When a surface Ga atom (bonded to 3 O, and to O of the adsorbate; level with the adsorbate-free surface's top heavy atom) beside reacted AlMe2(OiPr) (split into C4H10AlO (on Ga and O) and CH3 (on Ga)) on beta-Ga2O3 (010) (clean surface) (0.73 nm⁻² coverage) is calculated with HSE06 ΔSCF on r2SCAN+rVV10 geometries (remark: its lab check passed, but had no case like this; the surface is metastable, as it has a lower form; other products may be lower), the Ga 2p3/2 CLS relative to the substrate component is 0.40 eV.